First-principles data

At the HSE06 level, As on B's site in h-BN (space group P63/mmc) (with the pure elements as reservoirs) (remark: not checked against measurements) shows a formation energy with Fermi level in mid gap of 5.29 eV, a most stable charge with Fermi level in mid gap of 0.00 e, a formation energy with Fermi level at valence band top (charge +2) of 3.82 eV, a formation energy with Fermi level at valence band top (charge +1) of 4.44 eV, a formation energy with Fermi level at valence band top (charge 0) of 5.29 eV and a formation energy with Fermi level at valence band top (charge -2) of 15.67 eV.